At the DFT (r2SCAN) level, GaInO3 (space group R32) (+1.5% uniaxial strain parallel to [0001]) (remark: doubtful) shows a direction-averaged hole mass m_h (harmonic mean) of 2.437 m_0.
According to RPBE, ordered LiTa0.5Nb0.5O3 (space group R3) (under biaxial strain of +1.5% in the (10-10) plane) (remark: doubtful) has a direction-averaged hole mass m_h (harmonic mean) of 2.019 m_0.
According to DFT (PBE), 4H-carborundum (space group P63mc) has a direction-averaged hole mass m_h (harmonic mean) of 0.623 m_0. In experiments on it, the hole mass is 1 m_e (4H, density-of-states).
At the DFT (PBE) level, ScBN2 (space group R3m) (remark: doubtful) shows a direction-averaged hole mass m_h (harmonic mean) of 2.975 m_0.
At the DFT (PBEsol) level, Zn2HfSnO6 (space group R3) (under biaxial strain of +0.8% in the (11-20) plane) (remark: doubtful) shows a direction-averaged hole mass m_h (harmonic mean) of 4.667 m_0.
According to DFT (r2SCAN), cubic perovskite caesium tin bromide (under biaxial strain of -1% in the (110) plane) has a direction-averaged hole mass m_h (harmonic mean) of 0.058 m_0, a strain energy E_s of 1.003 meV per atom and a mean in-plane stress σ_∥ (positive = tensile) of -0.381 GPa.
According to PBEsol+D3, CaZn2S2Te (space group Imm2) has a direction-averaged hole mass m_h (harmonic mean) of 0.840 m_0.
At the DFT (PBE) level, ordered Zr0.25Hf0.75O2 (space group C222) (remark: doubtful) shows a direction-averaged hole mass m_h (harmonic mean) of 1.097 m_0.